GaBPSb (#24) by r²SCAN+SOC → energy of formation -0.03 eV per atom
Al2Ga2N3As (#8) by TPSS (remark: doubtful: it includes the strain energy of another functional's geometry) → energy of formation -0.50 eV per atom
Au2PdBa (#166) by LDA (remark: doubtful: it includes the strain energy of another functional's geometry) → energy of formation -0.46 eV per atom
SrAg2GaGe (Imm2) by optB88-vdW (remark: doubtful: it includes the strain energy of another functional's geometry) → energy of formation -0.31 eV per atom
AlNbHf2 (#123) by HSE06 (remark: doubtful: it includes the strain energy of another functional's geometry) → energy of formation -0.19 eV per atom
Zn4Au4MgLiBa2 (#12) by HSE06 → energy of formation -0.50 eV per atom
Al2SiSe (I-42d) by r2SCAN → energy of formation -0.37 eV per atom
CsClF6 (#148) by SevenNet-l3i5 (machine-learned potential) → energy of formation -1.28 eV per atom
GaAl2BAs4 (P3m1) by r2SCAN → energy of formation -0.28 eV per atom
In3GaAl3P7 (R3m) by PET-MAD-S 1.6 (machine-learned potential) → energy of formation -0.52 eV per atom
stannite Cu2ZnGeS4 (I-42m) by LDA → energy of formation -0.57 eV per atom
Al4CuPtSc2 (#38) by optB86b-vdW (remark: doubtful: it includes the strain energy of another functional's geometry) → energy of formation -0.73 eV per atom
V2W5Nb (#139) by HSE06 → energy of formation -0.05 eV per atom
Ga4Se5S (Cm) by LDA → energy of formation -0.58 eV per atom
BaCdGaGe2 (I-4m2) by optPBE-vdW → energy of formation -0.36 eV per atom
Y2CaGeO6 (#148) by PBEsol → energy of formation -2.93 eV per atom